Calculated properties

crystal  symmetry  functional  electron effective mass [mₑ]
MgAs2Te4  R-3m  r2SCAN+rVV10  0.21
LaRhIrO6  P-31c, #163  DFT (r2SCAN)  8.20
C12H12N4NiO4  Fddd  r2SCAN+rVV10  6.90
Li4Pa3S8  C2, #5  DFT (r2SCAN)  36.00
AgZn2AlS4  I-42m  DFT (r2SCAN)  0.23
Li3BaReN3  R-3, #148  DFT (r2SCAN)  0.92
CuAl2Se3I  Cm, #8  r2SCAN+rVV10  0.25
Li2RaSe2  I4/mmm, #139  DFT (r2SCAN)  0.56
RbAg2TaS4  Ama2, #40  r2SCAN+rVV10  1.70
Li3Y2AcS6  C2/m, #12  DFT (r2SCAN)  0.56
Li2Tl(CO3)(PO4)  P21/m  DFT (r2SCAN)  0.79
Lu(OH)2Cl  Pnma, #62  r2SCAN+rVV10  1.00
Pb2ReO5  P2/c, #13  DFT (r2SCAN)  2.40
AgScCl4  C2/m, #12  r2SCAN+rVV10  1.90
Sr3HoRhO6  R-3c, #167  DFT (r2SCAN)  5.40
K2Th2S5  Cmce, #64  r2SCAN+rVV10  0.81
CsRbPdSe2  Imm2, #44  r2SCAN+rVV10  0.95
BaMg2Ti2O7  Imm2, #44  DFT (r2SCAN)  2.40
TaOBr2  C2/m, #12  r2SCAN+rVV10  0.89
NaTl2TiF6  I4/mmm, #139  r2SCAN+U  0.46
C15H10ClFO3S  P-1, #2  r2SCAN+rVV10  7.30
CeHgSbO  P4/nmm  DFT (r2SCAN)  0.52
Cs2TaSeCl5  I4mm, #107  r2SCAN+rVV10  2.30
Ba4MgGe2N6  Fddd  DFT (r2SCAN)  0.53
Sr2PbTiO6  P21/c, #14  DFT (r2SCAN)  0.50
ordered SnSe0.5S1.5  R-3m, #166  r2SCAN+rVV10  0.41
Rb3NbPoSe3  R3m, #160  r2SCAN+rVV10  1.40
Li4HI5  Cm, #8  r2SCAN+rVV10  1.60
NaCaNbO4  Cmcm, #63  DFT (r2SCAN)  0.65
KCuHfSeS2  Cmcm, #63  DFT (r2SCAN)  0.74
SrSn4Se5  Immm, #71  r2SCAN+rVV10  0.18
Na2Ba(SeO3)2  P-1, #2  DFT (r2SCAN)  1.50